First-principles data

[r²SCAN ΔSCF on r²SCAN+rVV10 geometries] clean (0001) surface of cobalt, surface Co atom (bonded to 9 Co, and to Si of the adsorbate; 0.1 Å below the adsorbate-free surface's top heavy atom) beside reacted Si(nPr)Cl3 (split into C3H7ClSi (on Co) and 2 × Cl (on Co)), coverage 1.19 per nm² (remark: its lab check passed, but had no case like this; other products may be lower; about the mean of a spin-split line): binding energy offset of the cobalt 2p3/2 photoemission peak from the substrate's own peak = 0.03 eV, initial-state term of ΔEB(Co 2p3/2) relative to the substrate line = -0.13 eV, core-hole screening contribution to the Co 2p3/2 BE shift relative to the substrate signal = 0.16 eV
[RPBE ΔSCF on r²SCAN+rVV10 geometries] adsorbate-free (111) surface of CoSi2 with Si/Co/Si as its top three atomic layers, surface Co atom (bonded to H and 7 Si; 0.6 Å below the adsorbate-free surface's top heavy atom) beside reacted B2H6 (split into B2H5 (on Co and Si) and H (on Co)), coverage 0.91 per nm² (remark: its lab check passed, but had no case like this; other products may be lower): binding energy offset of the cobalt 2p3/2 photoemission peak from the substrate's own peak = -0.05 eV